Calculated properties

formula & space group & case & functional & remark & result \\
\hline
adsorbate-free α-Al2O3(0001) & - & etch step *OH + *OH → *O + H2O(g) (H2O forming from OH and a neighbouring OH; once the site has reacted with 2 HBr), 1.37 nm² supercell & r²SCAN+rVV10 & not checked against measurements; the initial surface may have a lower form; the product is barely a minimum & reaction energy (to the adsorbed products, before desorption) 1.51 eV \\
clean RuAl(110) & - & Cl atom (bonded to Si, and to Ru of the surface; one of 2 alike) of intact adsorbed SiMeCl3, surface concentration Γ = 1.00 nm⁻² & RPBE ΔSCF on r²SCAN+rVV10 geometries & not checked against measurements; at best metastable, as a reacted form is lower & core-level Cl 2p3/2 binding-energy shift (relative to Cl bonded to Si in gaseous SiMeCl3, after adding the adsorbate-free surface's work function) -1.14 eV \\
amorphous InGaZnO4 generated with a cooling rate of 270 K/ps & - & O atom (bonded to 1 In, 1 Ga and 1 Zn; 2.45 Å from the defect) at an O vacancy holding two H (charge 0; as two H on metals; the missing O was bonded to 2 In and 2 Zn; nearest metals Zn at 1.8 Å, Zn at 2.0 Å, In at 2.2 Å, Ga at 3.4 Å and Ga at 3.5 Å) & r²SCAN & not checked against measurements; a learned potential made the glass; includes a lasting rearrangement of the glass; with the core hole its sign may differ & initial-state O 1s core-level shift (CLS) from the mean O binding energy in the defect-free film -0.52 eV; initial-state ΔBE(O 1s) vs. the same atom without the defect -0.35 eV \\
short-circuited Mo(110)/Hf0.5Zr0.5O2(001)/Mo(110) capacitor with a polar Pca2_1 film & - & 8 cation planes thick, ordered alloy, bcc Mo strained to fit the film, abrupt single-domain model, polarization counted from cubic fluorite, with 1/2 O added and 1/2 H added for each outermost cation at its top interface, polarized away from the top interface, at the interface that the polarization points toward & r²SCAN+rVV10 & not checked against measurements; the film reconstructed here & distance between the film's outermost cation plane and the first electrode plane 2.57 angstrom; buckling of the first electrode layer 0.31 angstrom; σ_Bader (electrode half next to the interface) 0.38 e/nm²; mean Bader charge on the outermost oxygen atoms of the film -1.26 e; height of the film's outermost O atom relative to its last cation plane 1.10 angstrom \\
Zn on Sn's site in free-standing monolayer 1T-SnS2 & - & - & HSE06 & such sites, shapes and spins missed their lab check & total spin magnetization for charge state 0 0.0 Bohr magnetons; Zn–S bond length to the nearest neighbor (q = 0) 2.33 angstrom; Bader charge of the Zn atom in charge state 0 0.98 e; total spin magnetization for charge state -1 1 Bohr magnetons; Zn–S bond length to the nearest neighbor (q = -1) 2.48 angstrom; Bader charge of the Zn atom in charge state -1 1.01 e \\
the product complex of the gas-phase abstraction TiCl4 + SiCl3 → TiCl3 + SiCl4 & - & doublet & PBE0-D3(BJ)//ωB97X-D3(BJ) & not checked against measurements & enthalpy relative to the separated reactants at 298 K -103.1 kJ/mol \\
gaseous Ga(C5Me5)Me2 & - & name: dimethyl(pentamethylcyclopentadienyl)gallium & binary-encounter-Bethe (BEB) theory on Hartree-Fock orbitals with an ωB97M-V threshold & not checked against measurements & total ionization cross section at an incident electron energy of 50 eV 31.5 Å²; total ionization cross section at an incident electron energy of 70 eV 33.3 Å²; total ionization cross section at an incident electron energy of 100 eV 32.3 Å²; total ionization cross section at an incident electron energy of 200 eV 25.6 Å²; total ionization cross section at an incident electron energy of 500 eV 15.1 Å²; total ionization cross section at an incident electron energy of 1000 eV 9.23 Å² \\
reaction [Sr(OH)(H2O)7]⁺(aq) ⇌ [Sr(OH)2(H2O)6](aq) + H⁺(aq) & - & - & r²SCAN-D4/SMD//B3LYP-D4 with 12 explicit outer waters & the same calculation in ωB97M-V/SMD missed its lab check; the method's mean absolute error on like measurements is 2.6 log units & ionisation constant pKa at 25 °C 10.6 \\
Si dangling bond (backed by two N and one O) with Sb in place of the Si near the interface of SiO2 on Si3N4 & - & within non-crystalline Si3N4, 0.7 Å from interface no. 2 & HSE06 & one site in one model & integrated spin density in charge state -1 1 Bohr magnetons; shortest bond length of the Sb atom, to N, charge state -1 1.971 angstrom; q_IAO(Sb), charge state -1 0.94 e; maximum on-site spin moment from Hirshfeld partitioning, on Sb, charge state -1 0.61 Bohr magnetons \\
gas-phase ion-pair formation e⁻ + Si(vinyl)Cl → SiCl⁺ + C2H3⁻ + e⁻ & - & - & B2GP-PLYP-D3(BJ)//ωB97X-D3(BJ) & not checked against measurements & reaction threshold energy from thermochemistry at 0 K 10.26 eV \\
gaseous MoMe & - & name: methylmolybdenum & ωB97M-V//ωB97X-D3(BJ) & not checked against measurements & VIE 7.18 eV; adiabatic ionization energy 7.16 eV; EA_vert 0.55 eV; adiabatic EA 0.58 eV; anion vertical electron detachment energy (VEDE) 0.56 eV \\
gas-phase reaction Sb(OH)3 → Sb(OH)2 + OH & - & - & a collision-limit estimate on CCSD(T)//PBE0-D3(BJ) & not checked against measurements & log10 of the upper-bound first-order rate constant (s⁻¹) in the high-pressure limit at 200 °C -23.6; log10 of the upper-bound first-order rate constant (s⁻¹) in the high-pressure limit at 300 °C -16.4; log10 of the upper-bound first-order rate constant (s⁻¹) in the high-pressure limit at 400 °C -11.3 \\
Si2Cl6 adsorbed on Si-terminated CoSi2(111) precovered with 2.0 Co(Cp) per nm² & - & 1.49 nm² surface supercell & rev-vdW-DF2 & this method missed its lab check on clean surfaces & E_ads (negative if bound) -0.61 eV \\
CuAu-I AlGaAs2 & - & Ru-on-Ga substitution (Ru_Ga), chemically ordered alloy & DD-RSH-CAM & - & nearest-neighbor Ru-As distance (charge state +1) 2.35 angstrom; distance of the Ru atom from the lattice site, charge +1 0.04 angstrom; nearest-neighbor Ru-As distance (charge state 0) 2.39 angstrom; distance of the Ru atom from the lattice site, charge 0 0.02 angstrom; nearest-neighbor Ru-As distance (charge state -1) 2.40 angstrom; distance of the Ru atom from the lattice site, charge -1 0.02 angstrom \\
amorphous In-Ga-Zn oxide (In:Ga:Zn = 2:2:1) & - & O atom (bonded to 2 In, 1 Ga and 1 Zn; to 1 In, 1 Ga and 1 Zn without the defect; 3.49 Å from the defect) at interstitial H (charge +1; as a hydroxyl; nearest metals Zn at 2.5 Å, Zn at 2.7 Å, Ga at 2.8 Å, In at 2.8 Å and In at 2.9 Å) & HSE06 on r²SCAN geometries & such values missed their lab check; a learned potential made the glass & nuclear quadrupole coupling constant C_Q of ¹⁷O -2.88 MHz \\
the reaction Ti(CH3CH(CH3)O)4* → Ti(CH3CH(CH3)O)3* + CH3CH(CH3)O* on Al-terminated Al3Ti(110) & - & - & rev-vdW-DF2 & this method missed its lab check & forward barrier Ea,fwd, referenced to the adsorbed reactant 0.76 eV; TS energy vs. gas-phase reactant -2.44 eV \\
short-circuited SrVO3/BaTiO3/SrVO3 (001) capacitor with a tetragonal P4mm film and VO2-terminated electrodes & - & monodomain ferroelectric of 17 cation planes with BaO terminations, cubic-perovskite-type SrVO3 epitaxially strained to it, atomically sharp interfaces & spin-polarized r²SCAN+rVV10 on geometries relaxed without spin & the same calculation in HSE06 missed its lab check; carriers spilled into the film in r2SCAN+rVV10, so barriers and fields reflect a pinned band edge, not the interface & electron Schottky barrier height with polarization pointing away from the interface 0.53 eV; electron Schottky barrier height with polarization pointing toward the interface -0.22 eV; hole injection barrier at the electrode from which the polarization points away 1.69 eV; p-type Schottky barrier with polarisation pointing towards the interface 2.44 eV \\
elementary step CHCHC(O)CHCHC* + O* → CCHCHC(O)CHC* + OH* on Mo(110) & - & - & r²SCAN+rVV10//rev-vdW-DF2 & the same calculation in rev-vdW-DF2 missed its lab check & reaction barrier referenced to the separately adsorbed reactants 1.63 eV \\
gas-phase reaction CH2CCHC(CH2)OH → CH2C(OH)CHCCH + H & - & - & RPBE//PBE0-D3(BJ) & not checked against measurements & reaction enthalpy at 298 K 328.5 kJ/mol \\
Ti5Si3 & P6_3/mcm & Ag interstitial (Ag_i) & optB86b-vdW on r²SCAN geometries & not checked against measurements; it pushes an atom of Si off its site & E_sol(Ag) vs. bulk Ag 2.22 eV \\
a-GaZnO (Ga:Zn = 5:1) & - & O atom (bonded to 3 Ga; to 2 Ga and 1 Zn without the defect; 2.62 Å from the defect) at interstitial H (charge -1; as a hydroxyl; nearest metals Ga at 2.5 Å, Ga at 2.6 Å, Ga at 2.6 Å, Ga at 2.7 Å and Ga at 2.8 Å) & HSE06 on r²SCAN geometries & such values missed their lab check; a learned potential made the glass; metals trap two of the electrons, and in HSE06 such forms are almost never as stable as charge +1 & nuclear quadrupole coupling constant C_Q of ¹⁷O 4.47 MHz \\
gas-phase dissociative ionization e⁻ + BEtCl → BCl⁺ + C2H5 + 2 e⁻ & - & - & ωB97M-V//ωB97X-D3(BJ) & not checked against measurements & reaction threshold energy from thermochemistry at 0 K 12.47 eV \\
H-covered Si(111) & - & reaction SiH4(g) + H* → SiH3* + H2(g) (exchange with a surface group; the molecule's Si atom gives one of its own H atoms to the leaving group, and takes the surface's) at a surface Si atom, 1.15 nm² cell & transition-state theory on HSE06-D3(BJ)//r²SCAN+rVV10 & not checked against measurements & log₁₀ of the rate of crossing the barrier from the gas, per free site, in s⁻¹, at p = 1 Torr and T = 400 °C -10.6; log₁₀ of the rate of crossing the barrier from the gas, per free site, in s⁻¹, at p = 1 Torr and T = 600 °C -6.7; log₁₀ of the rate of crossing the barrier from the gas, per free site, in s⁻¹, at p = 1 Torr and T = 800 °C -4.2; log₁₀ of the rate of crossing the barrier from the gas, per free site, in s⁻¹, at p = 1 Torr and T = 1000 °C -2.5; lg(k/s⁻¹), adsorbed state → TS, at 400 °C -3.7 \\
9-cation-layer free-standing (100) slab of NaCl-type GaN (Fm-3m) & - & without adsorbed species & r²SCAN+rVV10 & not checked against measurements; the k-mesh can miss a band edge & electron affinity measured from the bulk EC to the mean of the two surface vacuum levels 3.77 eV \\
the first intermediate in the aqueous cleavage of the Ge-O bond of GeCl(OH)2-OGeH3 (a cluster model of GeO2) by OH⁻ & - & 3 further explicit waters, etchant at 1 mol/L, associative path; at this point: adduct & ωB97M-V/SMD//B3LYP-D4 & - & Ge-O WBO (bond to leaving group) 0.63; intrinsic atomic orbital (IAO) charge on the Ge center 1.62 e; IAO-derived partial atomic charge on the O being displaced -0.94 e \\
amorphous SiO2 of ordinary density, built by bond switching & - & reaction Si-O + HF → Si-F + H-O of one molecule with one Si-O bond, at one 1.62 Å bond picked for a low transition state, with the attacked Si bonded to 4 O, and the leaving O to 2 Si at an angle of 122° to the bond & r²SCAN on r²SCAN+rVV10 geometries & barely checked against measurements; the glass is a bond-switching model; probably about 0.2 eV too low, to judge by coupled cluster on molecules; the attacked bond doesn't fully break & E(TS) − E(free molecule) − E(empty glass) 0.26 eV; activation barrier ΔE‡ referenced to the molecule's most stable precursor state at the bond 0.62 eV \\
zincite (ZnO) & - & Cu–Si complex (Cu_Zn–Si_Zn), charge state +1 & r²SCAN & such values missed their lab check, which had only other elements & initial-state chemical shift of the zinc 2p binding energy, referenced to the perfect lattice, for the atom with the higher value of 2 distinct kinds lying 4.1 Å from the centre of the defect 0.20 eV; initial-state Zn 2p core-level shift (CLS) in binding energy vs. pristine bulk, mean over 2 atoms 4.4 Å from the defect centre 0.76 eV; initial-state Zn 2p core-level shift (CLS) in binding energy vs. pristine bulk, mean over 2 atoms 4.5 Å from the defect centre 0.72 eV; initial-state Zn 2p BE shift vs. pristine bulk (one atom, 4.7 Å from defect center) 0.20 eV \\
polar orthorhombic (Pca21) Hf0.5Zr0.5O2 with Sc on 6.25% of the cation sites and compensating vacancies on 1.56% of the O sites & - & clamped to the polar phase's (001) plane at +3% biaxial strain, in its own lowest orientation, one quasi-random Hf15Zr15Sc2O63 cell & r²SCAN & not checked against measurements & energy relative to the polar orthorhombic Pca2_1 film -24.6 meV per formula unit \\
SF4Br⁻ + F dissociation channel of electron attachment to an isolated SF5Br molecule & - & - & r²SCAN-D4//ωB97X-D3(BJ) & not checked against measurements & reaction threshold energy from thermochemistry at 0 K -0.58 eV \\
gas-phase reaction O2 → 2 O & - & - & optB88-vdW//PBE0-D3(BJ) & not checked against measurements & reaction enthalpy at 298 K 564.8 kJ/mol \\
pristine m-HfO2(001) & - & ordered monolayer of the thiol C8H18S (R-SH → RS* + H*, R = octyl, H* on a surface anion), surface density 2.53 molecules per nm², 2 in each cell & rev-vdW-DF2 & this kind of calculation missed its lab check; such changes were mostly too negative; includes a rearrangement of the surface & change in work function after coating, taken as the vacuum-level step with band bending neglected -0.57 eV \\
amorphous In-Ga-Zn-O (In:Ga:Zn = 1:1:4) & - & Zn atom (bonded to 5 O; 3.96 Å from the defect) at interstitial H (charge +1; as a hydroxyl; nearest metals In at 2.5 Å, Zn at 2.5 Å, Zn at 2.5 Å, Zn at 2.7 Å and In at 2.8 Å) & HSE06 on r²SCAN geometries & such values missed their lab check; a learned potential made the glass; includes a lasting rearrangement of the glass & ⁶⁷Zn quadrupole coupling constant (C_Q) 16.0 MHz \\